Q: What does HSE06 give for Ta_{i} in barium metatantalate (BaTa2O6) (P-31m, No. 162)?
A: The (5+/4+) defect level above the top of the valence band is 3.21 eV, the (5+/4+) defect level below the bottom of the conduction band is 2.72 eV, the (4+/3+) defect level above the top of the valence band is 3.49 eV, the (4+/3+) defect level below the bottom of the conduction band is 2.44 eV, the (3+/2+) defect level above the top of the valence band is 3.99 eV and the (3+/2+) defect level below the bottom of the conduction band is 1.94 eV.

Q: What does DD-RSH-CAM give for V_{C} in Ba3Ir(CN)3 (P63/m, No. 176)?
A: The (1-/2-) defect level above the top of the valence band is 1.16 eV and the (1-/2-) defect level below the bottom of the conduction band is 0.33 eV.